{"formula": "orthorhombic Co4SrSi2P10", "sg": "Pnnm", "xc": "r2SCAN", "net spin moment [μB/atom]": 0.0}
{"formula": "monoclinic Al2TcReTh2", "sg": "Cm", "xc": "r2SCAN+rVV10", "net spin moment [μB/atom]": 0.0}
{"formula": "A15 SnTa3", "xc": "r2SCAN", "net spin moment [μB/atom]": 0.0}
{"formula": "trigonal CdBaLi2P2", "sg": "P3m1", "xc": "r2SCAN", "net spin moment [μB/atom]": 0.0}